When an In atom (bonded to 4 O; to 5 O without the defect; 3.47 Å from the defect) at interstitial H (charge -1; as H on metal; nearest metals In at 1.8 Å, In at 2.0 Å, Ga at 2.7 Å, In at 3.5 Å and In at 3.6 Å) in amorphous In-Ga oxide (In:Ga = 2:1) is calculated with LAK on r2SCAN geometries (remark: such values missed their lab check, which had only other elements; a learned potential made the glass; usually not the lowest form at this charge; includes a lasting rearrangement of the glass), the quadrupole coupling C_Q of ¹¹⁵In is -293 MHz.

We ran r2SCAN on r2SCAN+rVV10 geometries on the 7-cation-layer free-standing (100) slab of NaCl-type MgO (Fm-3m) (3×3 lateral cell (79 Å²), no adsorbates, 1 substitutional Sr at Mg sites, dopants in cation layer 1 from the surface) (remark: the same calculation in r2SCAN+rVV10 missed its lab check) and found that its segregation energy from the film's middle (negative if favorable) is -2.793 eV per Sr.

We ran binary-encounter-Bethe (BEB) theory on G0W0 levels//ωB97X-D3(BJ) on gaseous W(CO)(NH3) (name: ammine(carbonyl)tungsten) (remark: not checked against measurements) and found that its total electron-impact ionization cross section at 8 eV is 1.76 Å², its total electron-impact ionization cross section at 10 eV is 3.75 Å², its total electron-impact ionization cross section at 12 eV is 5.37 Å², its total electron-impact ionization cross section at 15 eV is 7.23 Å², its total electron-impact ionization cross section at 20 eV is 9.93 Å² and its total electron-impact ionization cross section at 30 eV is 13.3 Å².

When gaseous AsMe2(iPr) (name: isopropyldimethylarsine) is calculated with binary-encounter-Bethe (BEB) theory on Hartree-Fock orbitals with an ωB97M-V threshold (remark: this method missed its lab check), the peak total electron-impact ionization cross section is 18.0 Å².

When in-plane migration of the B interstitial along the Σ3 (111)[1-10] symmetric tilt boundary of CsCl-structure RuAl is calculated with RPBE (remark: not checked against measurements; some host atoms leave their sites in the lowest form), the migration barrier (along [1-10]) is 0.79 eV, the migration barrier (along [11-2]) is 0.79 eV, the migration barrier in the easiest direction minus the bulk's is -0.50 eV and the migration barrier in the easiest direction minus the bulk's, plus the segregation energy is -0.60 eV.

We ran HSE06//r2SCAN+rVV10 on the reaction H(surface) + HI(g) → I(surface) + H2(g) on Si(110):H, one H on each top Si atom, after substituting I for 9.6 H per nm² (lateral cell area of 1.25 nm²) (remark: r2SCAN+rVV10 missed its lab check on metals; a rebuilt layer, which a real surface needn't reach) and found that its mean reaction energy (from zero up to this coverage) is -0.20 eV and its mean reaction energy (from 7.2 per nm² up to this coverage) is 0.33 eV.

When the gas-phase dissociation Y(iPr)Cl2⁻ → Y(iPr)Cl⁻ (rearranged) + Cl is calculated with ωB97M-V//ωB97X-D3(BJ) (remark: not checked against measurements), the dissociation energy at 0 K is 5.38 eV.

We ran B3LYP-D4/C-PCM on the second saddle point along the reaction coordinate for Si–N cleavage by HF2⁻ in water (SiCN modeled as a SiF3-NHCH3 cluster) (3 further explicit waters, etchant at 1 mol/L, associative path; at this point: 2 H transfers) and found that its Si-N distance (bond to the leaving group) is 1.782 Å and its magnitude of the imaginary frequency is 957 cm-1.

When a B dopant on an Al site paired with an Y dopant on an Al site in w-aluminum nitride (ground-state structure at each charge state q) is calculated with HSE06 hybrid DFT (remark: it may have changed its form; not checked against measurements), the transition level above the valence band top at -2% biaxial strain in the (001) plane (0/-1) is 5.963 eV.

We ran optB88-vdW//rev-vdW-DF2 on HCOOH* → CHOH* + O* on Ru(10-15) with 2.4 Me-amd per nm² (1.69 nm² cell, Me-amd: N,N'-dimethylacetamidinate) (remark: the same calculation in rev-vdW-DF2 missed its lab check on clean surfaces' barriers) and found that its activation barrier from the adsorbed reactant is 0.67 eV and its reverse activation barrier from the separately adsorbed products is 1.30 eV.

We ran DD-PBE0 on HSE06 geometries on a W dopant on a Ga site in zinc-blende gallium(III) arsenide (space group F-43m, cubic) (charge 0, spin 1/2, about D2d symmetry, nucleus: Ga with 4 As at 2.45 to 2.47 Å, 4.02 Å from the atom with the most spin, mean of 8 alike) (remark: the ground state is unsure; the isotropic part lacks core polarization) and found that its isotropic ⁶⁹Ga hyperfine coupling a is 17.2 MHz and its axial ⁶⁹Ga hyperfine coupling b (A∥ = a + 2b) is 1.46 MHz.

We ran PBEsol on r2SCAN geometries on an Ga atom inserted into amorphous Ru37Ta37N26 (largest interstitial voids as initial sites, relaxed, arithmetic mean over sites) (remark: not checked against measurements; a learned potential made the glass) and found that its solution energy (against bulk Ga) is 0.52 eV.